| formula | space group | system | expt. | theory | remark | γ_surf [J m⁻²] |
|---|---|---|---|---|---|---|
| tetragonal Hf4TiZn5 | P4/mmm | (110) slab, film thickness 9.1 Å | - | r²SCAN | - | 2.0 |
| orthorhombic V5Ge | Cmmm | (100) slab, film thickness 10.3 Å | - | HSE | doubtful: it includes the strain energy of another functional's geometry | 2.7 |
| orthorhombic ruthenium diboride | - | (100) slab, film thickness 8.6 Å | - | r2SCAN+rVV10 | doubtful: it includes the strain energy of another functional's geometry | 3.0 |
| MgHf5N6 | C2/m | (010) surface, 4.7 Å film | - | PET-OMAD-S (machine-learned potential) | - | 3.3 |
| RbScHgBr6 | P312 | (11-20) surface, 3.5 Å film | - | PET-OMAD-S (machine-learned potential) | - | 0.1 |
| orthorhombic TaNbGe | Pnma | (001) slab, film thickness 8.4 Å | - | r2SCAN+SOC | - | 2.3 |
| tetragonal hafnium monosulfide | I41md | (110) slab, film thickness 17.9 Å | - | r²SCAN | - | 1.7 |
| trigonal AlB3P2As2 | P3m1 | (11-20) slab, film thickness 5.1 Å | - | vdW-DF | doubtful: it includes the strain energy of another functional's geometry | 0.7 |
| hexagonal TiAl2 | P63/mmc | (10-10) slab, film thickness 8.8 Å | - | HSE | doubtful: it includes the strain energy of another functional's geometry | 1.7 |
| CsLi2BiBr6 | R-3 | (11-20) surface, 3.5 Å film | - | HSE | - | 0.2 |
| Hg2As3Br | C2/c | (100) surface, 8.0 Å film | - | HSE | doubtful: it includes the strain energy of another functional's geometry | 0.2 |
| NbRuP | Pnma | (010) surface, 3.7 Å film | - | TM | doubtful: it includes the strain energy of another functional's geometry | 2.8 |
| tetragonal InSn3Se4 | P4/mmm | (110) slab, film thickness 8.9 Å | - | HSE | doubtful: it includes the strain energy of another functional's geometry | 0.2 |
| CoPSe | Pca21 | (100) surface, 11.0 Å film | - | LDA | doubtful: it includes the strain energy of another functional's geometry | 1.4 |
| rhombohedral gold | R-3m | (0001) slab, film thickness 14.3 Å | Au (fcc, Fm-3m): mean surface energy 1.4 J/m² (solid surface tension) | EAM (force field) | - | 0.8 |
| TlTaF6 | Fm-3m | (001) surface, 9.4 Å film | - | HSE | - | 0.0 |
| orthorhombic TlCdSb | Pnma | (010) slab, film thickness 4.9 Å | - | rMS-RPBEl | doubtful: it includes the strain energy of another functional's geometry | 0.3 |
| monoclinic Zr5NbC5 | C2/m | (100) slab, film thickness 14.7 Å | - | GGA-PBEsol | - | 3.7 |
| tetragonal NbVCo2 | P4/mmm | (110) slab, film thickness 3.9 Å | - | GGA-PBEsol | - | 2.5 |
| tetragonal Ru2NiAl3 | P4/mmm | (101) slab, film thickness 8.4 Å | - | r2SCAN+rVV10 | - | 2.9 |
| cotunnite hafnium(IV) oxide | Pnma | (010) slab, film thickness 8.2 Å | - | SevenNet-0 (machine-learned potential) | - | 1.1 |
| MgYNiCu | F-43m | (110) surface, 6.9 Å film | - | HISS+SOC | doubtful: it includes the strain energy of another functional's geometry | 1.1 |
| tetragonal TaNbW2 | P4/mmm | (110) slab, film thickness 11.3 Å | - | PET-OMAD-S (machine-learned potential) | - | 3.0 |
| tetragonal Sc4Zr | I4/m | (110) slab, film thickness 5.1 Å | - | r2SCAN+SOC | doubtful: it includes the strain energy of another functional's geometry | 1.4 |
| NaCl-type gallium monotelluride | - | (110) slab, film thickness 10.2 Å | - | LDA | doubtful: it includes the strain energy of another functional's geometry | 0.6 |
| tetragonal Y4NbN5 | I4 | (110) slab, film thickness 10.6 Å | - | r2SCAN+SOC | doubtful: it includes the strain energy of another functional's geometry | 1.8 |
| rhombohedral CoAgCu2 | R3m | (11-20) slab, film thickness 7.8 Å | - | EAM (force field) | - | 1.4 |
| IrCu8 | I4/mmm | (100) surface, 7.6 Å film | - | PET-OMAD-S (machine-learned potential) | - | 1.9 |
| LiYF4 | I41/a | (001) surface, 10.7 Å film | - | SevenNet-l3i5+D3(BJ) (machine-learned potential) | - | 0.8 |
| monoclinic Tl2ZrBr6 | C2/m | (110) slab, film thickness 11.9 Å | - | r²SCAN | doubtful: the cells may differ in a second way, such as a distortion that only some of them made, so their differences needn't come from the stated change | 0.0 |
| rhombohedral NdAlH6 | R-3m | (11-20) slab, film thickness 15.7 Å | - | PBEsol+SOC | doubtful | 0.5 |
| tetragonal Zr2Pt2AlBi | I-42d | (110) slab, film thickness 4.5 Å | - | HSE | doubtful: it includes the strain energy of another functional's geometry | 1.7 |